Simulation summary

compound & symmetry & theory & result \\
\hline
KNa2Ag2Br5 & C2/m & r2SCAN + SOC & VB spin splitting 0.00 meV; valence-band spin-splitting coefficient α 0.00 eV Å; spin splitting of the conduction band 0.00 meV; coefficient α of the linear-in-k spin splitting in the conduction band 0.00 eV Å \\
C12H8AgN3O3S & P-1 & r2SCAN + SOC & VB spin splitting 0.00 meV; valence-band spin-splitting coefficient α 0.00 eV Å; spin splitting of the conduction band 0.00 meV; coefficient α of the linear-in-k spin splitting in the conduction band 0.00 eV Å \\
LiBaIrF6 & P312 & r2SCAN + SOC & VB spin splitting 82 meV; spin splitting of the conduction band 52 meV \\
NbPS6 & I41/acd & r2SCAN + SOC & VB spin splitting 0.00 meV; valence-band spin-splitting coefficient α 0.00 eV Å; spin splitting of the conduction band 0.00 meV; coefficient α of the linear-in-k spin splitting in the conduction band 0.00 eV Å \\
C18H15Cl3PSb & P-1 & r2SCAN + SOC & VB spin splitting 0.00 meV; valence-band spin-splitting coefficient α 0.00 eV Å; spin splitting of the conduction band 0.00 meV; coefficient α of the linear-in-k spin splitting in the conduction band 0.00 eV Å \\
C2HCsN8 & Pc & r2SCAN + SOC & VB spin splitting 0.00 meV; spin splitting of the conduction band 0.00 meV \\
LiNb3Rh4Bi4 & I-42m & r2SCAN + SOC & VB spin splitting 50 meV; valence-band spin-splitting coefficient α 0.53 eV Å; spin splitting of the conduction band 0.00 meV; coefficient α of the linear-in-k spin splitting in the conduction band 0.05 eV Å \\
Sr2P3 & P21/c & r2SCAN + SOC & VB spin splitting 0.00 meV; valence-band spin-splitting coefficient α 0.00 eV Å; spin splitting of the conduction band 0.00 meV; coefficient α of the linear-in-k spin splitting in the conduction band 0.00 eV Å \\
RbAu(SO4)2 & P-1 & r2SCAN + SOC & VB spin splitting 0.00 meV; valence-band spin-splitting coefficient α 0.00 eV Å; spin splitting of the conduction band 0.00 meV; coefficient α of the linear-in-k spin splitting in the conduction band 0.00 eV Å \\
orthorhombic GeS & Pnma & r2SCAN + SOC & VB spin splitting 0.00 meV; valence-band spin-splitting coefficient α 0.00 eV Å; spin splitting of the conduction band 0.00 meV; coefficient α of the linear-in-k spin splitting in the conduction band 0.00 eV Å \\
Ba3InP3 & Pnma & r2SCAN + SOC & VB spin splitting 0.00 meV; valence-band spin-splitting coefficient α 0.00 eV Å; spin splitting of the conduction band 0.00 meV; coefficient α of the linear-in-k spin splitting in the conduction band 0.00 eV Å \\
C8H18N4O4 & P21/c & r2SCAN + SOC & VB spin splitting 0.00 meV; valence-band spin-splitting coefficient α 0.00 eV Å; spin splitting of the conduction band 0.00 meV; coefficient α of the linear-in-k spin splitting in the conduction band 0.00 eV Å \\
SrCe(AsO4)2 & I-4 & r2SCAN + SOC & VB spin splitting 0.00 meV; spin splitting of the conduction band 49 meV \\
Ra3CaSn2O6 & P-3m1 & r2SCAN + SOC & VB spin splitting 0.00 meV; valence-band spin-splitting coefficient α 0.00 eV Å; spin splitting of the conduction band 0.00 meV; coefficient α of the linear-in-k spin splitting in the conduction band 0.00 eV Å \\
Pb3SeS2 & C2/c & r2SCAN + SOC & VB spin splitting 0.00 meV; valence-band spin-splitting coefficient α 0.00 eV Å; spin splitting of the conduction band 0.00 meV; coefficient α of the linear-in-k spin splitting in the conduction band 0.00 eV Å \\
K2PbBr4 & Cmmm & r2SCAN + SOC & VB spin splitting 0.00 meV; valence-band spin-splitting coefficient α 0.00 eV Å; spin splitting of the conduction band 0.00 meV; coefficient α of the linear-in-k spin splitting in the conduction band 0.00 eV Å \\
Rb4GaBr5 & I4 & r2SCAN + SOC & VB spin splitting 0.00 meV; spin splitting of the conduction band 2 meV \\
tricalcium magnesium disilicate & C2/c & r2SCAN + SOC & VB spin splitting 0.00 meV; valence-band spin-splitting coefficient α 0.00 eV Å; spin splitting of the conduction band 0.00 meV; coefficient α of the linear-in-k spin splitting in the conduction band 0.00 eV Å \\
K4Ta2O7 & C2/m & r2SCAN + SOC & VB spin splitting 0.00 meV; valence-band spin-splitting coefficient α 0.00 eV Å; spin splitting of the conduction band 0.00 meV; coefficient α of the linear-in-k spin splitting in the conduction band 0.00 eV Å \\
Li4MgN3H3 & Imm2 & r2SCAN + SOC & VB spin splitting 0.00 meV; spin splitting of the conduction band 0.00 meV \\
CaGa6Te10 & C2 & r2SCAN + SOC & VB spin splitting 0.00 meV; valence-band spin-splitting coefficient α 0.24 eV Å; spin splitting of the conduction band 74 meV \\
K2SeI6 & I4/m & r2SCAN + SOC & VB spin splitting 0.00 meV; valence-band spin-splitting coefficient α 0.00 eV Å; spin splitting of the conduction band 0.00 meV; coefficient α of the linear-in-k spin splitting in the conduction band 0.00 eV Å \\
C10H12ClNO3 & P21 & r2SCAN + SOC & VB spin splitting 1 meV; spin splitting of the conduction band 0.00 meV \\
RbKSr2Bi2 & P4mm & r2SCAN + SOC & VB spin splitting 0.00 meV; spin splitting of the conduction band 0.00 meV; coefficient α of the linear-in-k spin splitting in the conduction band 0.15 eV Å \\